Simulation summary

When one impact of a neutral 5 eV O atom on freestanding monolayer h-BN (incident along the normal, aimed at a point 0.1 Å from the highest B atom, on a line that passes 0.10 Å from B at the top and 1.38 Å from N at the top, slab at 0 K) is calculated with r²SCAN molecular dynamics (remark: not checked against measurements; one trajectory, not a mean), the angle between the outgoing direction of the reflected O and the surface normal is 29 degrees and the scattering angle of reflected O relative to the incident direction is 151 degrees.
We ran r²SCAN on S on C's site at the Si core of the 30° Shockley partial in SiC (space group F-43m) (Burgers vector 1/6⟨112⟩, line along ⟨110⟩, glide plane (111), core structure: glide set, with its core atoms paired along the line, one defect per 12.3 Å of line) and found that its shortest bond length of S at the dislocation core in the +2 charge state is 2.15 angstrom, its Löwdin atomic charge of S at the dislocation core (defect charge state +2) is -0.04 e, its distance of the lowest-energy site from the dislocation core centre, charge state +2 is 2.7 angstrom and its excess Voronoi volume of its most stable site in the clean dislocation core, for charge state +2 is 6.6 %.
When inward hopping of F atoms at the CoSi₂(110) surface with Co/Si termination (9.9 fluorine adatoms per square nanometer (8 per cell), all left on the surface but the most weakly bound, which moves from its best surface site to its best buried site no deeper than 2.15 Å) is calculated with BEEF-vdW + harmonic transition-state theory on rescaled rev-vdW-DF2 geometries and vibrations (remark: not checked against measurements; the shallow and deep sites lie at nearly one depth; the layer reconstructs the surface, and other reconstructions may be lower; metastable, as a structure with a displaced host atom lies lower; the saddle leads to a state with another adatom moved), the log10 k (k in s⁻¹) at 200 °C is -23.9, the log10 k (k in s⁻¹) at 300 °C is -17.6 and the log10 k (k in s⁻¹) at 400 °C is -13.2.
We ran LDA on PBEsol geometries on arsenic atoms randomly occupying ruthenium lattice sites in Ru (space group P6₃/mmc, no. 194) (c = 3.1/100 per lattice site) and found that its Fermi-level DOS per atom is 0.80 states/(eV atom).
When polar orthorhombic (Pca21) ZrO₂ with Sr on 3.12% of the cation sites and Nb on 6.25% of the cation sites (fully relaxed, single Zr₂₉Nb₂SrO₆₄ SQS) is calculated with r²SCAN+rVV10, the CN_eff(Nb) is 6.5, the mean bond length around Nb is 2.047 angstrom, the CN_eff(Zr) is 6.7, the mean bond length around Zr is 2.145 angstrom, the CN_eff(Sr) is 6.9 and the mean bond length around Sr is 2.388 angstrom.
We ran HISS on interstitial O in MgO (space group Fm-3m) (net spin 1 μB at charge -1 and 0 μB at charge -2) (remark: one charge is never the lowest (negative U); one vibration describes it poorly; such values missed their lab check) and found that its electron–phonon coupling strength (Huang–Rhys factor) in charge state -1, from the geometry of charge state -2 is 59, its ħΩ (charge -1, -1/-2 configuration coordinate) is 41 meV, its electron–phonon coupling strength (Huang–Rhys factor) in charge state -2, from the geometry of charge state -1 is 56, its ħΩ (charge -2, -1/-2 configuration coordinate) is 49 meV and its emission linewidth at 0 K for hole capture by the -2 charge state is 0.61 eV.
When dissolved Pd in Nb2N (space group P-31m) (rich limits set by the pure elements or spontaneous vacancies, ignoring other compounds) is calculated with PBEsol on r²SCAN geometries (remark: not checked against measurements; a lower, disordered structure isn't counted; this route is in doubt), the Q_int (equilibrium, Nb-rich, from the most stable site) is 3.96 eV and the Q_int (equilibrium, N-rich, from the most stable site) is 5.57 eV.
When vacancy-mediated migration of Nb in Ni₂Al₃ (space group P3̄m1, no. 164) (substitutional on the Al site, paired with V_Al) is calculated with r²SCAN (remark: a structure wasn't relaxed in its final electronic state), the net atomic charge of Nb from Bader analysis, lowest-energy state is 1.13 e, the μ(Nb) in the lowest-energy state is 0 Bohr magnetons, the defect-induced volume change upon relaxation, lowest-energy state is -0.2 Å³, the minimum Nb-Ni distance in the ground state is 2.41 angstrom and the minimum Nb-Al distance in the ground state is 2.85 angstrom.